First-principles data

Compound	Symmetry	System	Method	Remark	Result
a-InGaO (In:Ga = 2:1)	-	O atom (bonded to 3 In and 1 Ga at 1.94 to 2.34 Å), pristine, quenched model 6	LAK on r2SCAN geometries	such values missed their lab check; a learned potential made the glass	¹⁷O NMR quadrupolar coupling parameter C_Q -2.52 MHz
zinc-blende GaAs	F-43m	complex of a vacant As site and a Zn-for-Ga substitution, charge +1, spin 1/2, about Cs symmetry, nucleus: As with 4 Ga at 2.45 to 2.46 Å, 6.19 Å from the atom with the most spin	hybrid DFT (HSE06)	this charge is never the stable one	local spin population from Voronoi analysis 0.012 electrons; s-orbital spin population in the atom's PAW sphere 0.001 electrons; site-projected net spin of p character (PAW sphere) 0.006 electrons
a-InGaO (In:Ga = 1:5)	-	O atom (neighbours Ga at 1.84 Å (which has 4 O), Ga at 1.85 Å (4 O), Ga at 1.97 Å (5 O); 2.57 Å from the defect) at an O vacancy holding one H (charge +1; as H on metal; the missing O was bonded to 3 Ga; nearest metals Ga at 2.0 Å, Ga at 2.1 Å, Ga at 2.2 Å, In at 3.5 Å and In at 3.7 Å)	DFT (r2SCAN)	such values missed their lab check; a learned potential made the glass	¹⁷O NMR quadrupolar coupling parameter C_Q 6.03 MHz; EFG tensor asymmetry 0.78
amorphous In-Ga-Zn oxide (In:Ga:Zn = 1:4:1)	-	Zn atom (with a share of the trapped electrons; neighbours O at 1.98, 2.00 and 2.12 Å; nearest metal Ga at 2.47 Å; 1.71 Å from the defect) at an O vacancy (charge 0; the missing O was bonded to 1 In, 2 Ga and 1 Zn; nearest metals Ga at 1.5 Å, Zn at 1.7 Å, Ga at 2.3 Å, In at 2.3 Å and Ga at 3.5 Å)	DFT (r2SCAN)	a learned potential made the glass	s-electron gain inside the atomic sphere vs. the same atom with no defect 0.06
beta-Ga₂O₃	C2/m	complex of a vacant Ga site and a Ca-for-Ga substitution, charge -1, spin 1/2, on the Ga site with 4 O at a mean 1.84 Å and the Ga site with 6 O at a mean 2.00 Å, about C1 symmetry, nucleus: Ca with 7 O at 2.16 to 2.83 Å, part of the defect, 2.37 Å from the atom with the most spin	DD-PBE0 on HSE06 geometries	-	C_Q(⁴³Ca) -4.71 MHz; local spin population from Voronoi analysis 0.001 electrons
RhAl(110)/wz-AlN(0001)/RhAl(110) stack in short circuit	-	8 cation planes thick, CsCl-type RhAl strained to fit the film, abrupt single-domain model, polarized from bottom to top, with one N moved from the film's outermost layer into the electrode at the top interface, one per 83 Å², neutral cell, planes counted from the interface that the polarization points away from	r2SCAN+rVV10	not checked against measurements; the electrode is strained by up to 6.4%	cation–anion polar displacement along the film normal in cation plane 7 0.59 Å; cation–anion polar displacement along the film normal in cation plane 8 0.64 Å
alpha-cristobalite SiO₂ (101) surface carrying 4.9 × 10¹⁴ single silanols/cm²	-	band of the bend of OH bonded to Hf and Si (one mode per cell) at the reacting site before the step O-HfCl3* + HCOOH → O-HfCl2(O2CH)* + HCl (earlier: HfCl4 binds at O-H and loses Cl as HCl), 1.6 nm² surface cell	DFT (PBEsol)	not checked against measurements	absolute IR intensity A per cell (E-field perpendicular to the surface) 110 km/mol
β-Ga2O3 (C2/m) with Nb on 1.67% of the Ga sites (6.3×10²⁰ cm⁻³)	-	periodic array of neutral dopants, site beside 6 O, at the undoped r2SCAN lattice, site symmetry m, no spin-orbit coupling	DFT (r2SCAN)	the same calculation in HSE06 missed its lab check; dopant states pin the Fermi level, so the carrier count is an estimate	computed ΔE_g on doping (host-like band edges) 0.056 eV